First-principles data

Calculations on the etch step (*Ge)2(*GeCl)SiCl + HCl(g) → (*Ge)2SiCl2 + *GeHCl (HCl breaking the Si-Ge dimer bond; Ge in place of three of the site's Si neighbours) on Si(100)-(2×1), with one Cl on each dimer atom (1.18 nm² cell) with r²SCAN+rVV10 yield a Si-Cl separation at the saddle point (bond formed in the reaction) of 3.07 Å, a Ge-H separation at the saddle point (bond formed in the reaction) of 1.83 Å, an interatomic Cl-H distance in the activated complex (bond cleaved by the reaction) of 1.84 Å, an interatomic Si-Ge distance in the activated complex (bond cleaved by the reaction) of 2.99 Å and an ω_imag at the TS, lower bound on its absolute value of 677 cm⁻¹.